First-principles data

At the HSE06 + Boltzmann transport with a constant mean free path level, Bi2Te3-type indium(III) telluride (at the r2SCAN equilibrium geometry) (remark: the same calculation in r2SCAN missed its lab check; without dispersion, so weakly bound layers or chains may lie too far apart; so anisotropic that a polycrystal's value can lie far from the mean) shows a Hall carrier concentration nH at 295 K (from the magnitude of the mean RH) of 0.779 ×10²² cm⁻³ and a Hall mobility per nm of mean free path at 295 K of 0.983 cm2/V·s.
At the PBEsol level, a-OsSi (prepared by the melt-quenching technique) (remark: not fully relaxed; a learned potential made the glass) shows a density of states at the Fermi energy N(EF) of 0.42 states/(eV atom) and an energy above the Pm-3m crystal of 0.283 eV/atom.
According to r²SCAN + T-matrix and Boltzmann transport, La at the Si position in zinc-blende silicon carbide (charge state -1, free-carrier scattering neglected, defect concentration 1 × 10²⁰ cm⁻³) (remark: this method missed its lab check on dopants that give free carriers) has an average inverse relaxation time for phonon-defect scattering at 2 THz (mass term only) of 1.4 ns⁻¹, an average inverse relaxation time for phonon-defect scattering at 3 THz (mass term only) of 13 ns⁻¹, an average inverse relaxation time for phonon-defect scattering at 4 THz (mass term only) of 120 ns⁻¹, an average inverse relaxation time for phonon-defect scattering at 6 THz (mass term only) of 240 ns⁻¹, an average inverse relaxation time for phonon-defect scattering at 8 THz (mass term only) of 74 ns⁻¹ and an average inverse relaxation time for phonon-defect scattering at 12 THz (mass term only) of 60 ns⁻¹.
According to HSE06, interstitial H near the interface of SiO2 on Si0.75Ge0.25(001) strained to Si (1.9 Å into the amorphous SiO2 from interface 2, bonded to 1 O at charge +1, bonded to 1 Si at charge -1) (remark: one site in one model; a metastable level; a lower state of another sort isn't counted; the H stays a proton, with its electrons on the stack's own atoms; its depth differs with its charge; this method missed its lab check; includes rebonding) has a mass-weighted structural difference between the equilibrium geometries in charge states 0 and -1 of 9.5 amu^½ Å.